Formula & Case & Functional & Remark & Bader charge of Zr (ground state) [e] \\
\hline
hydroxylated monoclinic ZrO2(-111), with 4.5 bridging OH per nm² & surface Zr atom (bonded to 7 O and H, and to Si of the adsorbate; 1.2 Å below the adsorbate-free surface's top heavy atom) beside reacted SiH2I2 (split into SiH2 (on O and Zr), I (on Zr) and I (with no bond to the surface)), coverage 0.75 per nm² & r2SCAN on r2SCAN+rVV10 geometries & other products may be lower & 2.64 \\